NaAgO (Cmme)
functional: MACE-MPA-0 (machine-learned potential)
modulus of rigidity (Hill average): 17.91 GPa
VRH Young's modulus: 47.26 GPa
ν_VRH: 0.319
longitudinal wave velocity of the polycrystalline aggregate: 3.679 km/s
speed of sound (shear waves, polycrystal): 1.895 km/s
θD from the mean sound velocity: 249.2 K

tetragonal AgRbSe (P4/nmm)
functional: LDA
ΔEf: -0.6 eV/atom

fluorite CaF2, [110]–[001] shear strain: +2.25%
functional: SevenNet-l3i5 (machine-learned potential)
strain energy: 0.624 meV/atom
shear component of the stress tensor: 0.636 GPa

InBiO4 (P2/c), +3% biaxial strain in the (001) plane
functional: r2SCAN
lowest zone-centre optic mode frequency (negative when imaginary): 104.8 cm^-1

trigonal BiSrPO6 (P312), in the unit cell of BaBiPO6
functional: r2SCAN
average nearest-neighbor distance ⟨dNN⟩: 1.890 Å
avg. NN distance at the Sr site (6 neighbors): 2.672 Å

cubic Ra2NaO6I (Fm-3m)
functional: LDA
remark: doubtful: it includes the strain energy of another functional's geometry
ΔEf: -2.2 eV/atom

rhombohedral BiMgO3 (R-3), under biaxial strain of -2% in the (10-10) plane
functional: MACE-MPA-0 (machine-learned potential)
lowest zone-centre optic mode frequency (negative when imaginary): 89.42 cm^-1

tetragonal AuSrGe3 (I4mm)
functional: r2SCAN
remark: without LO-TO splitting
maximum zone-center phonon frequency (no LO-TO splitting): 211 cm^-1